Within ωB97M-V//r2SCAN+rVV10, AlMe3 adsorbed on bare amorphous Al2O3 (coverage 0.90 per nm², intact) (remark: not checked against measurements; one small patch, and a learned potential made the glass; at best metastable, as a reacted form is lower in r2SCAN+rVV10) is found to have an adsorption energy with respect to half a free trimethylaluminum dimer of -2.05 eV.
Within HSE06-D3(BJ) on r2SCAN+rVV10 geometries, one He atom on free-standing monolayer 1H-WS2 with two S vacancies, one in each face and as close as they can be (remark: r2SCAN+rVV10 missed its lab check on the few such cases measured) is found to have an E(physisorbed system) − E(clean surface) − E(free adsorbate) of -0.029 eV.